Relaxed structures from a DFT study of the gas-phase ligand exchange GeCl2(CH3)2 + Al(CH3)3 → GeCl(CH3)3 + Al(CH3)2Cl

They can include metastable forms and fragments. Learned potentials proposed many of the starting structures.

The products' complex (1 Al, 5 C, 2 Cl, 1 Ge and 15 H atoms, singlet), relaxed in ωB97X-D3(BJ):
24
pbc="F F F"
C -0.739 -1.948 2.574
H -0.578 -2.868 1.996
H -1.817 -1.819 2.747
H -0.238 -2.052 3.549
Ge -0.013 -0.418 1.634
C -0.445 1.268 2.465
H -1.524 1.322 2.67
H 0.101 1.353 3.418
H -0.155 2.097 1.807
Cl -1.246 -0.458 -0.249
Cl 0.829 2.335 -0.797
Al -0.113 0.817 -2.012
C 1.135 -0.514 -2.702
H 1.698 -0.104 -3.559
H 1.878 -0.833 -1.954
H 0.609 -1.415 -3.061
C 1.817 -0.669 1.08
H 2.448 -0.746 1.98
H 2.157 0.18 0.474
H 1.915 -1.598 0.501
C -1.688 1.42 -2.985
H -1.401 2.051 -3.844
H -2.276 0.576 -3.384
H -2.356 2.024 -2.348

The reactants' complex (1 Al, 5 C, 2 Cl, 1 Ge and 15 H atoms, singlet), relaxed in ωB97X-D3(BJ):
24
pbc="F F F"
C 0.243 2.185 2.157
H -0.134 1.864 3.137
H 0.789 3.133 2.273
H -0.598 2.324 1.465
Ge 1.441 0.848 1.472
C 2.281 1.064 -0.243
H 1.526 1.256 -1.016
H 2.834 0.149 -0.495
H 2.981 1.91 -0.187
Cl 0.341 -1.054 1.455
Cl 2.97 0.497 2.934
Al -0.958 -1.074 -0.752
C -1.581 0.799 -0.752
H -0.795 1.564 -0.863
H -2.259 0.938 -1.615
H -2.173 1.043 0.147
C 0.484 -1.591 -1.986
H 0.048 -2.09 -2.871
H 1.175 -2.322 -1.53
H 1.09 -0.751 -2.364
C -2.224 -2.455 -0.173
H -2.811 -2.15 0.71
H -2.949 -2.68 -0.977
H -1.722 -3.407 0.074
